Computed values

* Ir (Fm-3m), brittle cleavage along a (111) sheet of Li solutes occupying Ir lattice sites, lithium sheet concentration 3.91/nm², equivalent to 1 in every 4 primitive planar cells, neutral supercell, split at an interlayer distance of 2.22 Å: r2SCAN (remark: not checked against measurements) rigid ΔW_sep per Li atom (doped minus pure crystal) 0.16 eV, σ_max of the rigid traction–separation curve 40.7 GPa, relative change in maximum cleavage stress compared with the pristine crystal -4.2 %